Simulation summary

Task: estimate the DFT (r2SCAN) result for P on O's site in MgO (Fm-3m) (charge -1).
Answer: P–Mg distance to the 6 nearest Mg neighbors 2.26 Å and stretching force constant between phosphorus and each of its 6 nearest magnesium atoms 10.2 eV/Å²